a-SiO2 slab with 4.1 surface OH per nm², reaction O-H* + Hf(MeCp)2Me2 → O-Hf(MeCp)2Me* + CH4 (Hf(MeCp)2Me2 = dimethylbis(methylcyclopentadienyl)hafnium) at a full inhibitor layer of bis(dimethylamino)dimethylsilane (bound by SiMe2(NMe2)2 + H* → SiC4H12N* + C2H7N; 2.1 per nm²), less one molecule per cell,, A = 1.45 nm², P = 10 Pa; transition-state theory on optB88-vdW//r2SCAN+rVV10 (remark: not checked against measurements; one patch of a glass that a learned potential made; the reference layer relaxed to a lower form; the slab has a lower form; with estimated vibrations); log10 of the net turnover frequency in s⁻¹ at 150 °C, neglecting competing reactions 0.6; log10 of the net turnover frequency in s⁻¹ at 250 °C, neglecting competing reactions 0.0; log10 of the net turnover frequency in s⁻¹ at 350 °C, neglecting competing reactions -0.4